First-principles data

Fe2NiPd in C2/m by PBEsol -> mean atomic volume 12 A^3/atom
Cd8S2Te5Se in P1 by HSE06 -> theoretical electronic band gap 1.5 eV
HfIn2Sn intermetallic in I-4m2 by r2SCAN -> mean atomic volume 22 A^3/atom
tin sulfide SnS2 in Pnnm, cell parameters taken from PbS2 by PBEsol -> theoretical electronic band gap 0.2 eV; vs observed: unstrained SnS2 (hexagonal, P-3m1): band gap = 2.3 eV
thallium zinc fluoride TlZnF3 in Pm-3m by PBEsol -> mean phonon thermal conductivity κph at a temperature of 300 K 1.732 W/(m K), average lattice thermal conductivity of the isotopically pure crystal at 300 K 1.738 W/(m K)
ordered PbSe0.8Te0.2 in Immm by PBEsol -> Hill-averaged shear modulus GH 28.79 GPa, Hill-averaged Young's modulus 72.79 GPa, Poisson's ratio (Hill) 0.264, longitudinal sound velocity vl (polycrystalline) 3.280 km s⁻¹, isotropic aggregate VS 1.857 km s⁻¹
lithium bismuth sulfide LiBiS2 in R-3m by PBEsol -> minimum optical phonon frequency ω_min at the Γ point (imaginary modes negative) -94.67 cm-1, mean high-frequency relative permittivity 7.340, orientationally averaged refractive index in the long-wavelength limit 2.709, birefringence (ne − no) -0.950
Ti3Cu2 intermetallic in I4/mmm, pressurized to 4 GPa by LDA -> mean atomic volume 13 A^3/atom
TiNbRu3Ga in Amm2, -1.5% uniaxial strain along [001] by HSE06 -> theoretical electronic band gap 0.0 eV
In6AlN7 in R3m by LDA (remark: doubtful: it includes the strain energy of another functional's geometry) -> formation enthalpy -0.4 eV per atom
half-Heusler HfPdSn, -1.2% biaxial strain parallel to (111) by r2SCAN -> energy relative to the unstrained structure 5.083 meV per atom, avg. in-plane stress (+ = tension) -3.256 GPa
BaNiSn3 intermetallic in I4mm by PBEsol -> mean atomic volume 25 A^3/atom
AlGa5N3P3 in Cm by r2SCAN+D3(BJ) -> crystallographic density Dx 4.589 g/cm3, mean nearest-neighbor separation 2.047 angstrom, lattice constant a 6.066 angstrom, lattice parameter b 10.51 angstrom, unit-cell parameter c 6.140 angstrom, cell angle beta (conventional cell) 109.2 degrees
Rb2PdH6 in Fm-3m, +1.6% uniaxial strain along [110] by PBEsol -> theoretical direct band gap 3.422 eV
Sc2Co3Ga intermetallic in R-3m, pressurized to 2.5 GPa by r2SCAN -> minimum optical phonon frequency ω_min at the Γ point (imaginary modes negative) 93.23 cm-1
cadmium nitride CdN6 in C2 by PBEsol -> max. Γ phonon freq. (computed cell) 2169 cm-1